formula, space group, system, method, calculated band gap [eV]
ordered Ba0.5Sr1.5ScO3, C2, cell parameters taken from BaSr3La2O6, GGA-PBEsol, 0.00